Simulation summary

Crystal & Space group & System & Method & Enthalpy of dissolution per Ta atom [eV] & Solution energy of Ta referenced to its chemical potential at saturation [eV] & Misfit volume of Ta [Å³] \\
\hline
AlC$_{3}$Zr$_{4}$ & P6$_{3}$/mmc & isolated Ta solute atom & r2SCAN & -0.46 & -0.06 & -5.3 \\
C40 TiSi2 & P6222 & dilute Ta solute & r2SCAN & -1.62 & -0.18 & 1.2 \\
NbSi & Cmcm & isolated Ta solute atom & r2SCAN & -0.68 & 0.30 & -0.3 \\
Zr5Si4 & P41212 & dilute Ta solute & r2SCAN & -0.57 & -0.08 & -6.6 \\
MoRu$_{3}$ & P$\bar{6}$m2 & isolated Ta solute atom & r2SCAN & -1.00 & 0.00 & 4.0 \\
MAX-phase Hf$_{2}$NSn & - & isolated Ta solute atom & r2SCAN & 0.08 & 0.19 & -1.2 \\
Co$_{4}$Fe$_{5}$ & I4/mmm & isolated Ta solute atom & r2SCAN & 0.62 & 0.73 & 6.9 \\